First-principles data

| crystal | symmetry | case | theory | substitutional energy [eV] |
|---|---|---|---|---|
| In4Ga3AlSe8 | P-42m | Hg substituting for In, 1 in 8 | MACE-MPA-0 (machine-learned potential) | 0.32 |
| TaNb2Al | P4/mmm | Mo substituting for Ta, 1 out of 8 | PET-OMat-S (machine-learned potential) | 0.01 |